Computed values

## LiYF4(112) with a Hf(0001) overlayer
r2SCAN+rVV10 results
remark: this method failed a lab check: a work of adhesion's change between two substrates
work of separation: 0.91 J m-2
work of adhesion (limited to the metal's work of cohesion): 0.91 J m-2
contact angle (CA): 125 degrees

## TiSb2(110) (I4/mcm) on top of MgTe(10-10) (P63mc)
r2SCAN+rVV10 results
remark: this method failed a lab check: work of separation
work of separation: 0.61 J m-2

## Ti3Al(0001) (P63/mmc) on top of Pt3Ge(101) (I4/mcm)
r2SCAN+rVV10 results
work of separation: 5.07 J m-2
closest atomic contact across the interface: 2.57 angstrom
Φ(Ti3Al) − Φ(Pt3Ge): -0.98 eV

## P63mc BeO(11-20) on P42/mnm TiO2(100)
r2SCAN+rVV10 results
work of separation: 0.91 J m-2
closest atomic contact across the interface: 1.56 angstrom
interface dipole: -0.33 eV

## Fm-3m NdTe(100) on Pm-3m K3OI(100)
r2SCAN+rVV10 results
remark: this method failed a lab check: work of separation
work of separation: 1.51 J m-2

## C(0001) (P63/mmc) on top of SrTl(111) (Pm-3m)
r2SCAN+rVV10 results
work of separation: 0.60 J m-2
closest atomic contact across the interface: 2.82 angstrom
Φ(C) − Φ(SrTl): 1.87 eV

## Pb(110) (Fm-3m) on top of Y2O3(110) (Ia-3)
r2SCAN+rVV10 results
remark: this method failed a lab check: work of separation
work of separation: 0.65 J m-2

## BeTe(110) (F-43m) on top of PrScO3(100) (Pnma)
r2SCAN+rVV10 results
work of separation: 1.74 J m-2
closest atomic contact across the interface: 1.54 angstrom
interface dipole: 1.39 eV

## Ba2HfS4(001) (I4/mmm) on top of CdAs2O6(10-12) (P-31m)
r2SCAN+rVV10 results
work of separation: 1.16 J m-2
closest atomic contact across the interface: 2.25 angstrom
interface dipole: -2.51 eV

## PdSe2(001) (Pbca) on top of PbZrO3(001) (Pbam)
r2SCAN+rVV10 results
work of separation: 0.58 J m-2
closest atomic contact across the interface: 2.81 angstrom
interface dipole: -0.12 eV

## Cu2GeTe3(101) (Imm2) on top of PtSe2(0001) (P-3m1)
r2SCAN+rVV10 results
work of separation: 0.52 J m-2
closest atomic contact across the interface: 2.42 angstrom
Φ(Cu2GeTe3) − Φ(PtSe2): -0.25 eV

## Fm-3m YN(100) on F-43m CdS(110)
r2SCAN+rVV10 results
work of separation: 0.73 J m-2
closest atomic contact across the interface: 2.31 angstrom
interface dipole: -1.61 eV

## NbSe3(001) (P21/m) on top of CsHgF3(100) (Pm-3m)
r2SCAN+rVV10 results
remark: this method failed a lab check: work of separation
work of separation: 0.92 J m-2

## PbTiO3(110) (Pm-3m) on top of P(010) (Cmce)
r2SCAN+rVV10 results
work of separation: 0.35 J m-2
closest atomic contact across the interface: 1.67 angstrom
interface dipole: -1.22 eV

## Mo2N(001) (I41/amd) on top of PtSb(10-10) (P63/mmc)
r2SCAN+rVV10 results
work of separation: 1.76 J m-2
closest atomic contact across the interface: 2.64 angstrom
Φ(Mo2N) − Φ(PtSb): -0.78 eV

## C2/c Pd5B2(201) on Fm-3m Ir(111)
r2SCAN+rVV10 results
work of separation: 3.87 J m-2
closest atomic contact across the interface: 2.09 angstrom
Φ(Pd5B2) − Φ(Ir): -0.74 eV

## PtAl(100) (P213) on top of NbGa3(101) (I4/mmm)
r2SCAN+rVV10 results
work of separation: 2.89 J m-2
closest atomic contact across the interface: 2.48 angstrom
Φ(PtAl) − Φ(NbGa3): 0.01 eV

## Pt(001) on ZrO2(111) (baddeleyite structure)
r2SCAN+rVV10 results
remark: this method failed a lab check: a work of adhesion's change between two substrates
work of separation: 1.35 J m-2
work of adhesion (limited to the metal's work of cohesion): 1.35 J m-2
contact angle (CA): 117 degrees

## SiTe2(0001) (P-3m1) on top of AlGa3N4(010) (Cm) [wurtzite (11-20)]
r2SCAN+rVV10 results
remark: this method failed a lab check: work of separation
work of separation: 0.34 J m-2

## WS2(0001) (P63/mmc) on top of ZrO2(110) (P21/c)
r2SCAN+rVV10 results
work of separation: 0.49 J m-2
closest atomic contact across the interface: 2.83 angstrom
interface dipole: -0.20 eV

## Nd(0001) (P63/mmc) on top of Nb3Te(111) (Pm-3n)
r2SCAN+rVV10 results
work of separation: 2.72 J m-2
closest atomic contact across the interface: 2.79 angstrom
Φ(Nd) − Φ(Nb3Te): -0.30 eV

## Fm-3m ZrO2(111) on P63mc InN(0001)A
r2SCAN+rVV10 results
work of separation: 0.81 J m-2
closest atomic contact across the interface: 1.49 angstrom
interface dipole: -0.30 eV

## P4/mmm TiAlN2(001) [rock salt (100)] on Fm-3m VN(100)
r2SCAN+rVV10 results
work of separation: 3.62 J m-2
closest atomic contact across the interface: 2.02 angstrom
Φ(TiAlN2) − Φ(VN): -2.17 eV

## YSi(010) (Cmcm) on top of SnS2(0001) (P-3m1)
r2SCAN+rVV10 results
remark: this method failed a lab check: work of separation
work of separation: 1.89 J m-2